DFT results

[DFT-PBEsol] HfNb2CN2 (P-3m1): lattice constant a = 3.147 Å, lattice constant c = 7.689 Å